First-principles data

| Compound | System | Theory | Remark | Result |
|---|---|---|---|---|
| elementary step Rh(hfac)* + O* → Rh(CF₃C(O)CC(CF₃)O)* + OH* on the Rh(100) surface | hfac: hexafluoroacetylacetonate | harmonic transition-state theory on r2SCAN+rVV10//rev-vdW-DF2 | the same calculation in rev-vdW-DF2 missed its lab check on barriers; a bond is so stretched that an adsorbate may be little more than its pieces; the barrier may be too low, as DFT didn't follow the whole path | lg(kf/s⁻¹) at 200 °C, site-normalised, unit coverages 0.1; lg(kf/s⁻¹) at 300 °C, site-normalised, unit coverages 2.2; lg(kf/s⁻¹) at 400 °C, site-normalised, unit coverages 3.7 |
| the reaction Al(C2H5)3Br* → Al(C2H5)2Br* + C2H5* on Al-terminated D023-ZrAl3(110) | - | harmonic transition-state theory on r2SCAN+rVV10//rev-vdW-DF2 | the same calculation in rev-vdW-DF2 missed its lab check on barriers | log₁₀ of the forward rate constant kf (s⁻¹) at 200 °C 8.3; log₁₀ of the forward rate constant kf (s⁻¹) at 300 °C 9.1; log₁₀ of the forward rate constant kf (s⁻¹) at 400 °C 9.6; log10 of the reverse reaction rate per site in s⁻¹ at unit coverages and 300 °C 2.6 |
| dissociation of adsorbed CHNH₂ into CNH₂* and H* on Al-terminated NiAl(100) | - | harmonic transition-state theory on r2SCAN+rVV10//rev-vdW-DF2 | the same calculation in rev-vdW-DF2 missed its lab check on barriers | log₁₀ of the forward rate constant kf (s⁻¹) at 200 °C -0.2; log₁₀ of the forward rate constant kf (s⁻¹) at 300 °C 2.3; log₁₀ of the forward rate constant kf (s⁻¹) at 400 °C 4.1; log10 of the reverse reaction rate per site in s⁻¹ at unit coverages and 300 °C 5.2 |
| reaction Co(EtCp)* → Co* + (EtCp)* on Co/Si-terminated CoSi2(110) | - | harmonic transition-state theory on r2SCAN+rVV10//rev-vdW-DF2 | the same calculation in rev-vdW-DF2 missed its lab check on barriers | log₁₀ of the forward rate constant kf (s⁻¹) at 200 °C 8.4; log₁₀ of the forward rate constant kf (s⁻¹) at 300 °C 9.2; log₁₀ of the forward rate constant kf (s⁻¹) at 400 °C 9.8; log10 of the reverse reaction rate per site in s⁻¹ at unit coverages and 300 °C 6.0 |
| surface reaction CH₂OH_ads → HCHO_ads + H_ads on single-crystal Ir(100) | - | harmonic transition-state theory on RPBE//rev-vdW-DF2 | - | log₁₀ of the forward rate constant kf (s⁻¹) at 200 °C 8.1; log₁₀ of the forward rate constant kf (s⁻¹) at 300 °C 8.9; log₁₀ of the forward rate constant kf (s⁻¹) at 400 °C 9.5; log10 of the reverse reaction rate per site in s⁻¹ at unit coverages and 300 °C 6.3 |
| elementary step Mo(PF₃)₆* → Mo(PF₃)₅* + PF₃* on the Si-terminated tetragonal MoSi₂(112) slab bearing 2.4 H per nm² | 1.65 nm² cell | harmonic transition-state theory on rev-vdW-DF2 | this method missed its lab check on clean surfaces' barriers; may be too fast, as any rise to the separated fragments isn't counted | log₁₀ of the forward rate constant kf (s⁻¹) at 200 °C 0.0; log₁₀ of the forward rate constant kf (s⁻¹) at 300 °C 2.3; log₁₀ of the forward rate constant kf (s⁻¹) at 400 °C 4.0; log₁₀ of the reaction probability per gas-surface collision at 300 °C, without blocking by the layer -11.3 |
| reaction Hf(NH3)(Cp)* → Hf(Cp)* + NH3* on Hf/N-terminated HfN(100) | - | harmonic transition-state theory on RPBE//rev-vdW-DF2 | only an estimate, as no saddle converged | log₁₀ of the forward rate constant kf (s⁻¹) at 200 °C 12.3; log₁₀ of the forward rate constant kf (s⁻¹) at 300 °C 12.5; log₁₀ of the forward rate constant kf (s⁻¹) at 400 °C 12.6; log10 of the reverse reaction rate per site in s⁻¹ at unit coverages and 300 °C 7.0 |
| cleavage reaction H₂O₂(a) → 2 OH(a) on the N(CH₃)₂-covered Mo(110) facet (4.5 N(CH₃)₂ per square nanometre) | 1.12 nm² cell | harmonic transition-state theory on rev-vdW-DF2 | this method missed its lab check on clean surfaces' barriers; the layer rearranges into a higher form than its reference, and a lower one may exist; only an estimate, as no saddle converged | log₁₀ of the forward rate constant kf (s⁻¹) at 200 °C 13.0; log₁₀ of the forward rate constant kf (s⁻¹) at 300 °C 13.1; log₁₀ of the forward rate constant kf (s⁻¹) at 400 °C 13.1; log10 of the reverse reaction rate per site in s⁻¹ at unit coverages and 300 °C -30.3 |
| the reaction NiCl* + H* → Ni* + HCl* on Al-terminated Ni2Al3(10-11) | - | harmonic transition-state theory on RPBE//rev-vdW-DF2 | the path's real top is probably higher; only an estimate, as no saddle converged | lg(kf/s⁻¹) at 200 °C, site-normalised, unit coverages -9.7; lg(kf/s⁻¹) at 300 °C, site-normalised, unit coverages -5.4; lg(kf/s⁻¹) at 400 °C, site-normalised, unit coverages -2.4; log10 of the reverse reaction rate per site in s⁻¹ at unit coverages and 300 °C 13.1 |
| the reaction SiHOC(CF3)(CHC(CF3)(O))* → SiOC(CF3)(CHC(CF3)(O))* + H* on Cu(111) | - | harmonic transition-state theory on r2SCAN+rVV10//rev-vdW-DF2 | the same calculation in rev-vdW-DF2 missed its lab check on barriers; a lower path, on which other bonds change too, may exist | log₁₀ of the forward rate constant kf (s⁻¹) at 200 °C 6.5; log₁₀ of the forward rate constant kf (s⁻¹) at 300 °C 7.7; log₁₀ of the forward rate constant kf (s⁻¹) at 400 °C 8.6; log10 of the reverse reaction rate per site in s⁻¹ at unit coverages and 300 °C 9.4 |
| AlI₃* → AlI₂* + I* on Al/Rh-terminated RhAl(110) with 3.0 preadsorbed PF₃ per nm² | 1.01 nm² cell | harmonic transition-state theory on rev-vdW-DF2 | this method missed its lab check on clean surfaces' barriers; a bond is so stretched that an adsorbate may be little more than its pieces; an adsorbed state may be short-lived; it may split as it lands; the layer rearranges into a higher form than its reference, and a lower one may exist; no saddle, as the path falls straight to the products; may be too fast, as any rise to the separated fragments isn't counted | log₁₀ of the forward rate constant kf (s⁻¹) at 200 °C 10.5; log₁₀ of the forward rate constant kf (s⁻¹) at 300 °C 10.9; log₁₀ of the forward rate constant kf (s⁻¹) at 400 °C 11.1 |
| reaction Hf(CH3O)(MeCp)2(CH3)* → Hf(CH3O)(MeCp)2* + CH3* on Si-terminated HfSi(210) (axes b < c < a) | - | harmonic transition-state theory on r2SCAN+rVV10//rev-vdW-DF2 | the same calculation in rev-vdW-DF2 missed its lab check on barriers | log₁₀ of the forward rate constant kf (s⁻¹) at 200 °C 6.3; log₁₀ of the forward rate constant kf (s⁻¹) at 300 °C 7.5; log₁₀ of the forward rate constant kf (s⁻¹) at 400 °C 8.3; log10 of the reverse reaction rate per site in s⁻¹ at unit coverages and 300 °C 4.2; base-10 logarithm of the reactive sticking coefficient at 300 °C 0.0 |
| the reaction Rh(CH2CHCH2)(CO)2* → Rh(CO)2* + CH2CHCH2* on Si-terminated MnP-type RhSi(011) (axes b < a < c) precovered with 3.8 N(CH3)2 per nm² | 1.58 nm² cell | harmonic transition-state theory on r2SCAN+rVV10//rev-vdW-DF2 | the same calculation in rev-vdW-DF2 missed its lab check on clean surfaces' barriers; the saddle is mainly another motion than the bond's breaking; may be too fast, as any rise to the separated fragments isn't counted | log₁₀ of the forward rate constant kf (s⁻¹) at 200 °C 6.0; log₁₀ of the forward rate constant kf (s⁻¹) at 300 °C 7.5; log₁₀ of the forward rate constant kf (s⁻¹) at 400 °C 8.5; log₁₀ of the reaction probability per gas-surface collision at 300 °C, without blocking by the layer 0.0 |
| the reaction AlH3(N(CH3)3)* → AlH2(N(CH3)3)* + H* on Ru(0001) precovered with 9.8 O per nm² | 1.02 nm² cell | harmonic transition-state theory on r2SCAN+rVV10//rev-vdW-DF2 | the same calculation in rev-vdW-DF2 missed its lab check on clean surfaces' barriers; it may split as it lands; the layer rearranges into a higher form than its reference, and a lower one may exist; may be too fast, as any rise to the separated fragments isn't counted | log₁₀ of the forward rate constant kf (s⁻¹) at 200 °C 4.5; log₁₀ of the forward rate constant kf (s⁻¹) at 300 °C 5.9; log₁₀ of the forward rate constant kf (s⁻¹) at 400 °C 6.9 |
| the reaction Al(dmap)(CH3)2* → Al(dmap)(CH3)* + CH3* on Al-terminated θ-CuAl2(001) precovered with 3.3 dmap per nm² | 1.83 nm² cell, dmap: 1-dimethylamino-2-propoxide | harmonic transition-state theory on rev-vdW-DF2 | this method missed its lab check on clean surfaces' barriers; the surface itself rearranges; the layer rearranges into a higher form than its reference, and a lower one may exist | log₁₀ of the forward rate constant kf (s⁻¹) at 200 °C -13.8; log₁₀ of the forward rate constant kf (s⁻¹) at 300 °C -9.6; log₁₀ of the forward rate constant kf (s⁻¹) at 400 °C -6.7; log10 of the reverse reaction rate per site in s⁻¹ at unit coverages and 300 °C 2.1; log₁₀ of the reaction probability per gas-surface collision at 300 °C, without blocking by the layer -22.5 |
| reaction CHCCHC* → 2 CHC* on Ni/Si-terminated NiSi(010) (axes b < a < c) | - | harmonic transition-state theory on rev-vdW-DF2 | this method missed its lab check on barriers; the surface itself rearranges | log₁₀ of the forward rate constant kf (s⁻¹) at 200 °C 0.2; log₁₀ of the forward rate constant kf (s⁻¹) at 300 °C 2.6; log₁₀ of the forward rate constant kf (s⁻¹) at 400 °C 4.3; log10 of the reverse reaction rate per site in s⁻¹ at unit coverages and 300 °C 4.7 |
| surface reaction CH₃CHCH₂_ads → CH₂CHCH₂_ads + H_ads on single-crystal Pt(111) | - | harmonic transition-state theory on RPBE//rev-vdW-DF2 | - | log₁₀ of the forward rate constant kf (s⁻¹) at 200 °C 3.3; log₁₀ of the forward rate constant kf (s⁻¹) at 300 °C 4.9; log₁₀ of the forward rate constant kf (s⁻¹) at 400 °C 6.0; log10 of the reverse reaction rate per site in s⁻¹ at unit coverages and 300 °C 5.1; base-10 logarithm of the reactive sticking coefficient at 300 °C -8.9 |
| TaF₅(ads) → TaF₄(ads) + F(ads) on Al₃Ta(110) (Al termination, H precoverage 17.2 nm⁻²) | 1.4 nm² cell | harmonic transition-state theory on optB88-vdW//rev-vdW-DF2 | the same calculation in rev-vdW-DF2 missed its lab check on clean surfaces' barriers; the surface itself rearranges; the search may have missed a lower arrangement of the layer; may include a further rebuilding of the surface; may be too fast, as any rise to the separated fragments isn't counted | log₁₀ of the forward rate constant kf (s⁻¹) at 200 °C 5.5; log₁₀ of the forward rate constant kf (s⁻¹) at 300 °C 6.6; log₁₀ of the forward rate constant kf (s⁻¹) at 400 °C 7.4 |
| SiH₂Cl–H bond-breaking step SiH₃Cl* → SiH₂Cl* + H* on Si-terminated Mo₃Si(110) with 3.0 CO nm⁻² preadsorbed | 1.35 nm² cell | harmonic transition-state theory on RPBE//rev-vdW-DF2 | - | log₁₀ of the forward rate constant kf (s⁻¹) at 200 °C 10.5; log₁₀ of the forward rate constant kf (s⁻¹) at 300 °C 11.0; log₁₀ of the forward rate constant kf (s⁻¹) at 400 °C 11.4; log₁₀ of the reaction probability per gas-surface collision at 300 °C, without blocking by the layer -0.1 |
| reaction CoCl₂* + H* → CoCl* + HCl* on Co/Si-terminated CoSi(100) precovered with 15.4 H per nm² | 1.17 nm² cell | harmonic transition-state theory on r2SCAN+rVV10//rev-vdW-DF2 | the same calculation in rev-vdW-DF2 missed its lab check on clean surfaces' barriers; the energy of spin polarization is rev-vdW-DF2's; no saddle, and the path may rise further; the slab's lower magnetic state isn't used | lg(kf/s⁻¹) at 200 °C, site-normalised, unit coverages -4.2; lg(kf/s⁻¹) at 300 °C, site-normalised, unit coverages -1.0; lg(kf/s⁻¹) at 400 °C, site-normalised, unit coverages 1.2 |
| SiClI₂* → SiClI* + I* on the Sc/Si-terminated ScSi(010) surface (lattice constants c < a < b) | - | harmonic transition-state theory on optB88-vdW//rev-vdW-DF2 | the same calculation in rev-vdW-DF2 missed its lab check on barriers; further bonds break past the saddle | log₁₀ of the forward rate constant kf (s⁻¹) at 200 °C 12.2; log₁₀ of the forward rate constant kf (s⁻¹) at 300 °C 12.2; log₁₀ of the forward rate constant kf (s⁻¹) at 400 °C 12.2; log10 of the reverse reaction rate per site in s⁻¹ at unit coverages and 300 °C 3.4 |